Computed values

According to Stillinger-Weber (force field), Cd2 Hg1 Se3 [Cc, monoclinic] (+1.5% (001) biaxial strain) has a volume of 28.4 Å³ per atom.
At the r2SCAN+rVV10 level, Al6 Co4 Nb1 Ta1 [I4/mmm, tetragonal] shows a volume of 12.9 Å³ per atom.
According to DFT-HSE06, Mo4 Nb3 Ta1 [Pmmm, orthorhombic] (uniaxial strain ∥ [010]: +1.6%, transverse dimensions constant) (remark: without LO-TO splitting) has a highest zone-center phonon of 252 cm⁻¹.
At the DFT-PBEsol level, Au3 Bi2 Sn1 [Fmmm, orthorhombic] shows a density of states within about 0.4 eV of the Fermi level of 0.445 states/eV per atom and a highest zone-centre vibration of the computed cell of 133.9 cm⁻¹.
According to DFT (LDA), Hg1 Te3 Zn2 [Imm2, orthorhombic] has an electron effective mass of 0.05 electron masses.
According to DFT-r2SCAN, Cd2 Se3 Zn1 [P3m1, trigonal] (ε_[0001] = -1%, uniaxial) has an energy relative to the unstrained cell of 0.604 meV/atom and a uniaxial stress, positive in tension of -0.721 GPa.
According to DFT-HSE06, C4 Hf1 Si3 [R3m, rhombohedral] has a calculated band gap of 1.96 eV.
According to vdW-DF3-opt1, La1 Rh2 Zn3 [P6/mmm, hexagonal] (remark: doubtful: it includes the strain energy of another functional's geometry) has a formation energy of -0.53 eV per atom.